[r2SCAN+rVV10] N2H4 on the Ge(100)-(2×1):Cl surface, one Cl on every dimer atom, molecularly adsorbed at 0.78 per nm²: deformation energy of the surface = 1.33 eV, adsorbate distortion energy = 0.18 eV, interaction energy between the distorted adsorbate and distorted surface = -2.19 eV, E_ads,nl (nonlocal dispersion part of the adsorption energy) = -0.28 eV, zero-point energy change upon adsorption (ΔZPE) = 0.10 eV, highest-frequency harmonic mode of the adsorbate = 3501 cm⁻¹